{"compound": "the reaction Ru(cymene)(chd)* → Ru(cymene)* + chd* on Ru(10-15) precovered with 0.6 cymene per nm²", "system": "1.69 nm² cell, chd: 1,3-cyclohexadiene, cymene: p-cymene", "method": "rev-vdW-DF2", "remark": "the barrier may be far too high, as the path may not begin at the reactant's lowest pose; the layer rearranges into a higher form than its reference, and a lower one may exist; close to its periodic image, so may depend on the cell's size; the search may have missed a lower arrangement of the layer", "Ru-C distance in the transition state (breaking bond) [Å]": 3.08, "magnitude of the transition state's imaginary frequency (rigid slab) [cm-1]": 54, "net Bader charge on the adsorbate in the transition state [e]": -0.80, "zero-point correction to the forward barrier [eV]": 0.03}